Computed values

compound  space group  method  remark  alloy formation enthalpy from the I4/mcm parent compounds InGaSe₂ and InGaTe₂ [meV atom⁻¹]
InGaTeSe  Ima2  B3LYP  doubtful: it includes the strain energy of another functional's geometry  8.830